Computed values

Crystal & Case & Theory & Remark & Isotropic ⁶⁹Ga hyperfine coupling a [MHz] & Axial ⁶⁹Ga hyperfine coupling b (A∥ = a + 2b) [MHz] \\
\hline
gallium nitride & Mg-for-Ga substitution next to a Zn-for-Ga substitution, charge 0, spin 1, about Cs symmetry, nucleus: Ga with 4 N at 1.91 to 1.96 Å, 3.88 Å from the atom with the most spin, mean of 2 alike & r2SCAN on HSE06 geometries & probably depends on the cell's size; the isotropic part lacks core polarization; in a test radical the isotropic part was over 25% off the all-electron value & -18.7 & 1.04 \\